cubic yttrium(III) oxide, Ge_{Y}-F_{O} associate, charge 0, on the Y site with 6 O at 2.28 Å, atom: Y with 5 O at 2.23 to 2.32 Å and 1 F at 2.25 Å, 2.2 Å from the defect | PBEsol ΔSCF on r2SCAN geometries (remark: such values missed their lab check, which had only other elements) | core-level Y 3d binding-energy shift (relative to the same site in the perfect crystal) 0.22 eV | core-level Y 3d binding-energy shift (relative to the mean over Y's sites in the perfect crystal) 0.19 eV
HfZrO4 in Pc, Ta on Hf's site next to Y on Zr's site, polar orthorhombic phase, Hf and Zr in alternate (001) planes, charge 0, atom: Y with 8 O at 2.19 to 3.05 Å, part of the defect | r2SCAN ΔSCF (remark: such values missed their lab check, which had only other elements) | core-level Y 3d binding-energy shift (relative to Y on Hf's site at charge -1) 0.27 eV | initial-state part of the Y 3d shift (relative to Y on Hf's site at charge -1) 0.26 eV | final-state (screening) part of the Y 3d shift (relative to Y on Hf's site at charge -1) 0.01 eV